Computed values

With rev-vdW-DF2, we obtain for the band of the Si-H stretch of SiH bonded to C and two Si (one mode per cell) at the reacting site after the step SiH4(g) → SiH3* + H* (at the two atoms of one dimer (bare Si and bare C)) on bare silicon (001) surface with a 2×1 reconstruction (2.4 nm² cell) (remark: not checked against measurements; the product may have lower forms) an infrared intensity (per cell, field normal to the surface) of 12 km/mol. Calculations on the band of the torsion of OH bonded to Si (the higher in wavenumber of 2 such; one mode per cell) at the reacting site after the step O-Hf(C5H5)(NMe2)2* → O-HfH(C5H5)(NMe2)* + MeN=CH2 (earlier: HfCp(NMe2)3 binds at O-H and loses NMe2 as HNMe2) on hydroxylated α-cristobalite SiO2(101) (single silanols, 4.9 OH/nm²) (1.6 nm² cell) with DFT-PBEsol (remark: not checked against measurements; the product may have lower forms; less sure, as it couples to atoms that were held) yield an infrared intensity (per cell, field normal to the surface) of 1.2 km/mol.